Simulation summary

Q: What does HSE06 give for TaO(AsO4) in Pnma?
A: The ion-clamped dielectric constant is 3.27, the lowest Γ-point optical vibrational wavenumber is -45 cm^-1 and the frequency of the highest optical mode at the Γ point (LO–TO splitting included) is 1099 cm^-1.

Task: estimate the r2SCANh result for Ba2V2O7 in P-1.
Answer: ion-clamped dielectric constant 3.30, lowest Γ-point optical vibrational wavenumber 38 cm^-1 and frequency of the highest optical mode at the Γ point (LO–TO splitting included) 974 cm^-1

Task: estimate the HSE06, on the structure from r2SCAN+U result for Mg2MnWO6 in R3.
Answer: ion-clamped dielectric constant 4.25

Q: What does LDA give for Zr3SiO8 in I-42m?
A: The ion-clamped dielectric constant is 5.01, the lowest Γ-point optical vibrational wavenumber is 139 cm^-1, the frequency of the highest optical mode at the Γ point (LO–TO splitting included) is 917 cm^-1, the largest principal component of the Born dynamical charge on zirconium is 6.24 e and the largest principal refractive index is 2.26.

Q: What does HSE06 give for Li3GaSiO5 in Pna21?
A: The ion-clamped dielectric constant is 2.69, the lowest Γ-point optical vibrational wavenumber is 71 cm^-1 and the frequency of the highest optical mode at the Γ point (LO–TO splitting included) is 1087 cm^-1.

Q: What does r²SCAN give for Cu2BeGeSe4 in I-4?
A: The ion-clamped dielectric constant is 10.40, the minimum optical vibrational frequency is 69 cm^-1, the frequency of the highest optical mode at the Γ point (LO–TO splitting included) is 480 cm^-1, the largest principal refractive index is 3.24 and the mean Born effective charge Z* of germanium is 2.72 e.

Q: What does r2SCANh give for monoclinic HfMo2O8 in C2/c?
A: The ion-clamped dielectric constant is 4.24, the lowest Γ-point optical vibrational wavenumber is 70 cm^-1 and the frequency of the highest optical mode at the Γ point (LO–TO splitting included) is 1052 cm^-1.

Task: estimate the r²SCAN result for Sr2Ta2O7 in C2/m.
Answer: ion-clamped dielectric constant 3.09, lowest Γ-point optical vibrational wavenumber 75 cm^-1 and frequency of the highest optical mode at the Γ point (LO–TO splitting included) 918 cm^-1